Calculated properties

CaAlB14 (Imma)
functional: HSE06
calculated band gap: 0.00 eV

GeSe (I4/m)
functional: r2SCAN + SOC
r2SCAN gap with the coupling: 0.98 eV
measured: GeSe (orthorhombic distorted rocksalt, Pnma): band gap = 1.1 eV

LiCuUTe3 (P21/m)
functional: r2SCAN+rVV10
electrons per atom (filled shells, Cu 3d): 9.8
band centre from the Fermi level (filled shells, Cu 3d): -2.99 eV
electrons per atom (filled shells, U 6d): 2.5
electrons per atom (filled shells, U 5f): 3.0
band centre from the Fermi level (filled shells, U 5f): -1.04 eV
electrons per atom (filled shells, Te 5s): 1.7

NaSr3FeO6 (R-3c)
functional: r2SCAN+U shifted to the HSE06 gap
refractive index at 589 nm (across c): 2.41
refractive index at 589 nm (along c): 2.40

Na2AgPbCl8 (P-1)
functional: r2SCAN+rVV10 shifted to the HSE06 gap
refractive index at 589 nm (at 41° from c): 1.84
refractive index at 589 nm (at 29° from b): 1.95
refractive index at 589 nm (at 49° from c): 2.34

C13H16O3 (P21)
functional: r2SCAN+rVV10 shifted to the HSE06 gap
refractive index at 589 nm (at 14° from c): 1.63
refractive index at 589 nm (along b): 1.66
refractive index at 589 nm (at 16° from a): 1.67

YRuIrP2 (I-4m2)
functional: r2SCAN
plasma frequency: 4.52 eV
rms Fermi velocity: 6.15 ×10⁵ m/s
resistivity times mean free path: 15.4 ×10⁻¹⁶ Ω m²
lowest plasma frequency: 3.89 eV
highest plasma frequency: 5.58 eV
resistivity times mean free path along best axis: 11.1 ×10⁻¹⁶ Ω m²

Sr3LaB24 (Cmmm)
functional: r2SCAN
mean Bader charge (Sr): 1.52 e
mean Bader charge (La): 1.86 e
mean Bader charge (B): -0.27 e

SrAg3Ti4O12 (Im-3)
functional: HSE06
calculated least direct gap: 1.76 eV

Rh2Se3 (P-31c)
functional: r2SCAN
volume: 19.8 Å³ per atom

La2Pt4GeSi3 (P-4m2)
functional: r2SCAN
bulk modulus: 150 GPa

SrLuSi4N7 (P6_3mc)
functional: r2SCAN
mean electron mass: 0.51 electron masses

Tl5Se2Br (I4/mcm)
functional: HSE06
calculated band gap: 0.52 eV

Hf3NiRh2Ga3 (P-62m)
functional: r2SCAN
elastic constant (C11): 274 GPa
elastic constant (C12): 114 GPa
elastic constant (C13): 140 GPa
elastic constant (C33): 191 GPa
elastic constant (C44): 95.3 GPa

MgMnF5 (P2_1/c)
functional: r2SCAN+U
nearest neighbours (Mn–F): 1.81 Å
nearest neighbours (Mg–F): 1.95 Å

CsPbBiCl6 (P312)
functional: r2SCAN+rVV10
energy of formation: -1.54 eV per atom

K2ZrV2O8 (P-3)
functional: r2SCAN
hole mass (in the ab plane): 12 m_e
hole mass (along c): 11 m_e

ZrSeS2 (P2_1/m)
functional: r2SCAN+rVV10
field gradient Vzz (Zr): 0.95 ×10²¹ V/m²
field gradient's asymmetry (Zr): 0.19
quadrupole coupling size (Zr): 4.06 MHz
highest NQR line (Zr): 1.21 MHz
field gradient Vzz (Se): -3.81 ×10²¹ V/m²
field gradient's asymmetry (Se): 0.81

Cs2H6TeO6Cl2 (P2_1/c)
functional: r2SCAN shifted to the HSE06 gap
refractive index at long wavelengths: 1.63
electronic permittivity: 2.65
refractive index at 589 nm: 1.65
birefringence at long wavelengths: 0.011
birefringence at 589 nm: 0.011
Abbe number: 51

Sr5In2Ge (I4/mcm)
functional: r2SCAN
nearest neighbours (In–In): 2.79 Å
nearest neighbours (Sr–In): 3.41 Å
nearest neighbours (Sr–Ge): 3.54 Å

LaIr2GeAs (P4/nmm)
functional: r2SCAN
electrons per atom (filled shells, As 4p): 3.4
band centre from the Fermi level (filled shells, As 4p): -4.69 eV

YMg16Al12 (R3m)
functional: r2SCAN
mean Bader charge (Y): 1.26 e
mean Bader charge (Mg): 1.35 e
mean Bader charge (Al): -1.90 e

SrIn (Pmma)
functional: r2SCAN
states at the Fermi level per eV per atom of its element (Sr 4d): 0.35
states at the Fermi level per eV per atom of its element (In 5s): 0.047
states at the Fermi level per eV per atom of its element (In 5p): 0.45

indium(III) telluride (P6_1)
functional: r2SCAN+rVV10
electron mass (in the ab plane): 0.53 m_e
electron mass (along c): 1.7 m_e
measured: In2Te3 (α, F-43m): electron mass = 0.7 m_e (density-of-states); In2Te3 (α, cubic, F-43m): electron mass = 0.7 m_e